Calculated properties

- SiO2/4H-SiC(11-20) interface, Si atom (bonded to 3 C at 1.91 to 2.07 Å; 0.0 Å from the defect's centre; 0.6 Å into the 4H-SiC from the interface) at a Si dangling bond (backed by three C) (charge -1; 0.6 Å into the 4H-SiC from the interface) in a stack: HSE (remark: one small model of the interface) intrinsic-atomic-orbital (IAO) charge of Si (ground state) 0.36 e
- SiO2 on Si(001) (model 3), Si atom (bonded to 1 H at 1.59 Å and 3 Si at 2.33 to 2.34 Å; bonded to the added H; 8.6 Å into the Si from the interface) at interstitial H (charge +1; 8.3 Å into the Si from the interface) in a stack: HSE (remark: one small model of the interface) intrinsic-atomic-orbital (IAO) charge of Si (ground state) 0.23 e